compound & space group & theory & E_form [eV per atom] \\
\hline
CaCd15Zn8Se16S8 & #1 & HSEsol & -0.84 \\
radium tungsten oxide Ra2WO5 & #1 & HSE & -2.55 \\
palladium gallium telluride Pd2GaTe & #14 & r²SCAN & -0.50 \\
La8Ga7SbO24 & P-1 & HSE & -2.69 \\